Calculated properties

crystal & symmetry & theory & bulk modulus B [GPa] \\
\hline
Rb2PdC4 & P-3m1 & r2SCAN+rVV10 & 34 \\
TaEuN2 & Fd-3m & DFT-r2SCAN & 220 \\
PdTiS2 & R-3m & DFT-r2SCAN & 92 \\
TlSr & Pm-3m & DFT-r2SCAN & 30 \\
GaInPt & P4/nmm & DFT-r2SCAN & 119 \\
EuCd & Pm-3m & DFT-r2SCAN & 34 \\
Al2Ta3 & P4/mbm & DFT-r2SCAN & 186 \\
Be3Ba2O5 & P321 & DFT-r2SCAN & 102 \\
Ru4VGdSi3 & P4/nmm & DFT-r2SCAN & 199 \\
Ba2CN2Cl2 & C2/m & r2SCAN+rVV10 & 41 \\
potassium dititanate & C2/m & r2SCAN+rVV10 & 71 \\
Rb2O2 & Immm & DFT-r2SCAN & 30 \\